BaCaCuGeSi2 [No. 69] by r2SCAN meta-GGA → ⟨ε2^inter⟩ (800–2500 nm) 12
O5PPa [No. 15] by r2SCAN meta-GGA → mean atoms-in-molecules (AIM) charge on Pa 3.13 e, mean atoms-in-molecules (AIM) charge on P 3.90 e, mean atoms-in-molecules (AIM) charge on O -1.41 e